low-density a-InGaZnO4 (ρ = 4.75 g/cm³), In atom (bonded to 6 O; to 5 O without the defect; 3.99 Å from the defect) at interstitial H (charge -1; as H on metal; nearest metals Zn at 1.7 Å, In at 2.2 Å, In at 2.2 Å, Ga at 2.9 Å and In at 3.3 Å) / r2SCAN (remark: not checked against measurements; a learned potential made the glass; usually not the lowest form at this charge; includes a lasting rearrangement of the glass; without the cell's charged background, about 0.2 eV higher per unit of positive charge; with the core hole its sign may differ) / initial-state chemical shift of the In 1s binding energy from its mean in the defect-free film: -0.15 eV / change in the atom's initial-state In 1s binding energy on introducing the defect: -0.31 eV